Simulation summary

formula & space group & method & G [GPa] & Young's modulus (Y) [GPa] & Poisson ratio & D_calc [g/cm3] & hydrostatic bulk modulus [GPa] & universal anisotropic index \\
\hline
ZrTi2Ag & P4/mmm, tetragonal & r2SCAN & 44.4 & 114 & 0.29 & 6.51 & 89.9 & 2.0 \\
BaPdWO6 & P312, trigonal & r2SCAN & 36.5 & 97.3 & 0.33 & 6.35 & 90.7 & 0.99 \\
Ti3SbS8 & R-3m & r2SCAN+rVV10 & 21.5 & 54.4 & 0.26 & 3.43 & 29.0 & 9.0 \\
TaRhPtCu & I-4m2 & r2SCAN & 101 & 268 & 0.33 & 15.6 & 255 & 1.0 \\
Zr4NbC5 & I4/mmm & r2SCAN & 185 & 443 & 0.20 & 6.78 & 245 & 0.02 \\
GdCu2O4 & I4_1/a, tetragonal & r2SCAN & 66.4 & 176 & 0.33 & 7.43 & 167 & 1.0 \\
Pd2AgZn9 & P4/mmm, tetragonal & r2SCAN & 31.3 & 86.5 & 0.38 & 8.88 & 120 & 7.1 \\
Ti4MoBi & C2/m & r2SCAN & 64.8 & 167 & 0.29 & 7.74 & 129 & 0.43 \\
Ba3Zr2O7 & I4/mmm & r2SCAN & 70.5 & 179 & 0.27 & 6.08 & 130 & 0.25 \\
Lu3Ni5O12 & Ia-3d, cubic & r2SCAN+U & 70.2 & 186 & 0.32 & 7.63 & 173 & 0.06 \\
C7H13O8N & P1, triclinic & r2SCAN+rVV10 & 7.9 & 21.1 & 0.34 & 1.63 & 17.8 & 13 \\
Y12Cu6Sn & Im-3, cubic & r2SCAN & 27.8 & 71.7 & 0.29 & 5.38 & 57.1 & 0.09 \\